Simulation summary

| Formula | Space group | Functional | Bulk modulus K [GPa] | measured |
|---|---|---|---|---|
| Mg2CdF6 | #60 | r2SCAN+rVV10 | 75 | - |
| LiNO3 | #212 | r2SCAN+rVV10 | 15 | LiNO3 (R-3c): bulk modulus 40 GPa |
| CoNiBeAl | F-43m | r²SCAN | 174 | - |
| Cs4NaIn2TaS8 | P42/nmc | r2SCAN+rVV10 | 25 | - |
| TaNCl2 | #12 | r2SCAN+rVV10 | 16 | - |
| BaScPt3 | #164 | r2SCAN+rVV10 | 105 | - |
| Cs3ErAs2 | #206 | r²SCAN | 25 | - |
| CaY6Mn5O18 | #4 | r2SCAN+U | 170 | - |
| MgMoN2 | #160 | r²SCAN | 260 | - |
| LiYTe2 | #164 | r²SCAN | 33 | - |
| Co3IrPd4 | #166 | r²SCAN | 204 | - |
| W4Ni2Rh3Ir7 | #6 | r²SCAN | 342 | - |